{"formula": "beta-silicon nitride", "case": "O replacing N adjacent to Ge replacing Si, charge 0, spin 1/2, on the N site with 3 Si at a mean 1.73 Å, about Cs symmetry, nucleus: N with 3 Si at 1.75 to 1.76 Å, 2.55 Å from the atom with the most spin", "xc": "PBEsol on HSE06 geometries", "remark": "this charge is never the stable one", "isotropic part of the nitrogen-14 hyperfine tensor [MHz]": 5.05, "b(¹⁴N) in A∥ = a + 2b [MHz]": 3.48, "CQ(¹⁴N) [MHz]": -1.76, "net spin within the atom's Voronoi cell [electrons]": 0.071}
{"formula": "AlN (aluminum nitride)", "case": "C interstitial, charge +1, spin 1/2, about Cs symmetry, nucleus: N with 4 Al at 1.85 to 1.91 Å, 3.68 Å from the atom with the most spin, mean of 2 alike", "xc": "HSE", "isotropic part of the nitrogen-14 hyperfine tensor [MHz]": 4.30, "b(¹⁴N) in A∥ = a + 2b [MHz]": 0.81, "CQ(¹⁴N) [MHz]": -0.41, "EFG asymmetry parameter η": 0.84, "net spin within the atom's Voronoi cell [electrons]": 0.014, "s-projected spin magnetization within the atom's PAW sphere [electrons]": 0.002}
{"formula": "GaN (gallium(III) nitride)", "case": "N self-interstitial adjacent to B replacing Ga, charge 0, spin 1/2, about Cs symmetry, nucleus: N with 1 N at 1.35 Å, 1 B at 1.50 Å and 1 Ga at 2.17 Å, part of the defect and with the most spin", "xc": "r²SCAN on HSE06 geometries", "remark": "in a test radical the isotropic part was over 25% off the all-electron value", "isotropic part of the nitrogen-14 hyperfine tensor [MHz]": 44.5, "b(¹⁴N) in A∥ = a + 2b [MHz]": 33.3}
{"formula": "Si2N2O (disilicon dinitride oxide)", "sg": "No. 36", "case": "oxygen divacancy, charge -1, spin 1/2, about Cs symmetry, nucleus: N with 3 Si at 1.72 to 1.76 Å, 1.76 Å from the atom with the most spin, mean of 2 alike", "xc": "HSE", "isotropic part of the nitrogen-14 hyperfine tensor [MHz]": 13.9, "b(¹⁴N) in A∥ = a + 2b [MHz]": 0.83, "CQ(¹⁴N) [MHz]": -2.18, "EFG asymmetry parameter η": 0.31, "net spin within the atom's Voronoi cell [electrons]": 0.028, "s-projected spin magnetization within the atom's PAW sphere [electrons]": 0.004}
{"formula": "monoclinic hafnia", "sg": "No. 14", "case": "F interstitial adjacent to N replacing O, charge -1, spin 1/2, on the O site with 3 Hf at a mean 2.08 Å, about C1 symmetry, nucleus: N with 3 Hf at 2.10 to 2.15 Å and 1 F at 2.15 Å, part of the defect and with the most spin", "xc": "r²SCAN on HSE06 geometries", "remark": "this charge is never the stable one; in a test radical the isotropic part was over 25% off the all-electron value", "isotropic part of the nitrogen-14 hyperfine tensor [MHz]": 50.3, "b(¹⁴N) in A∥ = a + 2b [MHz]": 37.7}
{"formula": "α-quartz silicon dioxide", "sg": "No. 154", "case": "H interstitial adjacent to N replacing O, charge +1, spin 1/2, about C1 symmetry, nucleus: N with 1 H at 1.03 Å and 2 Si at 1.80 to 1.81 Å, part of the defect and with the most spin", "xc": "HSE", "isotropic part of the nitrogen-14 hyperfine tensor [MHz]": 32.7, "b(¹⁴N) in A∥ = a + 2b [MHz]": 42.4, "CQ(¹⁴N) [MHz]": 4.07, "EFG asymmetry parameter η": 0.44, "net spin within the atom's Voronoi cell [electrons]": 0.825, "s-projected spin magnetization within the atom's PAW sphere [electrons]": 0.023}
{"formula": "cubic boron nitride", "case": "H interstitial, charge 0, spin 1/2, about C3v symmetry, nucleus: N with 1 H at 1.05 Å and 3 B at 1.52 Å, 2.36 Å from the atom with the most spin", "xc": "PBEsol on HSE06 geometries", "isotropic part of the nitrogen-14 hyperfine tensor [MHz]": 51.0, "b(¹⁴N) in A∥ = a + 2b [MHz]": 8.64, "CQ(¹⁴N) [MHz]": 0.53, "net spin within the atom's Voronoi cell [electrons]": 0.133}
{"formula": "monoclinic gallium(III) oxide", "case": "N interstitial, charge +1, spin 1, about Cs symmetry, nucleus: N with 1 O at 1.22 Å and 2 Ga at 2.04 to 2.05 Å, part of the defect and with the most spin", "xc": "PBEsol on HSE06 geometries", "isotropic part of the nitrogen-14 hyperfine tensor [MHz]": 10.5, "b(¹⁴N) in A∥ = a + 2b [MHz]": -13.9, "CQ(¹⁴N) [MHz]": 1.82, "net spin within the atom's Voronoi cell [electrons]": 0.987}
{"formula": "theta-aluminum oxide", "case": "N replacing O, charge 0, spin 1/2, on the O site with 3 Al at a mean 1.79 Å, about Cs symmetry, nucleus: N with 3 Al at 1.82 to 1.91 Å, part of the defect and with the most spin", "xc": "r²SCAN on HSE06 geometries", "remark": "in a test radical the isotropic part was over 25% off the all-electron value", "isotropic part of the nitrogen-14 hyperfine tensor [MHz]": 48.4, "b(¹⁴N) in A∥ = a + 2b [MHz]": 39.8}